Simulation summary

reaction Ru(Me-amd)(CO)* → Ru(CO)* + Me-amd* on Ru(0001), Me-amd: N,N'-dimethylacetamidinate
functional: rev-vdW-DF2
ruthenium-nitrogen distance in the activated complex (bond being broken): 3.60 Å
TS imaginary mode frequency with a frozen slab (absolute value): 87 cm^-1
net Bader charge on the adsorbate in the activated complex: -0.71 e
zero-point vibrational energy correction to the forward reaction barrier: -0.02 eV